Simulation summary

| Crystal | Space group | Functional | Net magnetic moment [μB/atom] |
|---|---|---|---|
| Ti₂O₃(CNO)₂ | Cm | r2SCAN+rVV10 | 0.0 |
| thallium(I) sulfide | P4₂/mnm | rev-vdW-DF2 | 0.0 |
| Sc₃SbO₆ | P3̄ | r2SCAN+D4 | 0.0 |
| Si₄O₅(PO₄)₂ | P1̄ | r2SCAN | 0.0 |